DFT-PBEsol run on Hf4IrAu in P4/mmm finished: calculated bandgap energy = 0.00 eV
DFT (LDA) run on KPS2 in P-3m1 finished: calculated bandgap energy = 0.36 eV
GW (G₀W₀@r²SCAN) run on K2HgPbO4 in P2/m finished: calculated bandgap energy = 1.22 eV
sX-LDA run on emplectite (CuBiS2), -1.6% uniaxial strain along [001] finished: calculated bandgap energy = 1.28 eV; vs observed: unstrained CuBiS2 (Pnma): band gap 1.65 eV (approximate value)
M06 run on NaLa2TaO6 in P21/c finished: calculated bandgap energy = 6.57 eV
DFT-HSE06 run on Al4CN2O in I-42m, at 12 GPa finished: calculated bandgap energy = 3.05 eV
DFT-HSE06 run on ordered Si0.25Ge0.75O2 in P2 finished: calculated bandgap energy = 4.69 eV
LDA+U run on α-Zn2V2O7 in C2/c finished: calculated bandgap energy = 2.86 eV